DFT results

With vdW-DF3-opt2, we obtain for Pb3SSe2 [P-3m1, No. 164] an energy of formation of -0.6 eV/atom. With hybrid DFT (HSE06), we obtain for ZrAgCd2 [P4/mmm, No. 123] (remark: doubtful: it includes the strain energy of another functional's geometry) an energy of formation of 0.0 eV/atom. Calculations on PbHg4Se5 [Imm2, No. 44] with hybrid DFT (HSE06) yield an energy of formation of -0.3 eV/atom. Calculations on ordered MoAs0.5P0.5 [Pmc2_1, No. 26] with hybrid DFT (HSE06) yield an energy of formation of -0.4 eV/atom. Calculations on Sr3VAsO8 [R3m, No. 160] with r2SCAN+D3(BJ)-ATM yield an energy of formation of -2.9 eV/atom. Calculations on ordered Mg0.5Cd0.5S0.75Se0.25 [P3m1, No. 156] with DFT-PBEsol yield an energy of formation of -1.0 eV/atom. With optB88-vdW, we obtain for HfTi2Zn3 [P4/mmm, No. 123] (remark: doubtful: it includes the strain energy of another functional's geometry) an energy of formation of -0.2 eV/atom. Calculations on Cd3Sn [Pm-3m, No. 221] with DFT (LDA) yield an energy of formation of 0.1 eV/atom. With WC, we obtain for TiZnIn2 [P4/mmm] an energy of formation of -0.1 eV/atom. Calculations on InTiGa2 [P4/mmm] with DFT (LDA) yield an energy of formation of -0.2 eV/atom. With PET-MAD-S 1.6 (machine-learned potential), we obtain for Sr6AsN [C2/m, No. 12] an energy of formation of -0.6 eV/atom. Calculations on NbAu2Zn3 [P4/mmm, No. 123] with AM05 yield an energy of formation of -0.2 eV/atom. Calculations on Ba2Sr2AsSbBr2 [P2/m, No. 10] with DFT (LDA) (remark: doubtful: it includes the strain energy of another functional's geometry) yield an energy of formation of -1.6 eV/atom. Calculations on WCu [P6_3/mmc, No. 194] with DFT (LDA) yield an energy of formation of 1.2 eV/atom. Calculations on PbSn5Se6 [C2/m, No. 12] with MACE-MPA-0 (machine-learned potential) yield an energy of formation of -0.5 eV/atom. With DFT (r2SCAN), we obtain for ordered SnCd2Se0.5Te2.5 [P3m1, No. 156] an energy of formation of -0.4 eV/atom.